DFT results

## polar orthorhombic HfO2 (space group 29) with cation-site Gd at 6.25% and compensating O vacancies on 1.56% of the O sublattice, clamped to the polar phase's (001) plane at 0% biaxial strain, in its own lowest orientation, one quasi-random Hf30Gd2O63 cell
r²SCAN+rVV10 results
average Bader charge of Gd: 2.20 e
average Bader charge of Hf: 2.73 e
average Bader charge of O: -1.37 e